First-principles data

vdW-DF2 predicts that TiI4 adsorbed on bare Mo(110) (coverage 0.89 per nm², intact) (remark: partly dissociated, with a bond stretched by over 18%; at best metastable, as a reacted form is lower in r2SCAN+rVV10) has a shortest bond from adsorbate Ti to surface Mo of 2.59 Å.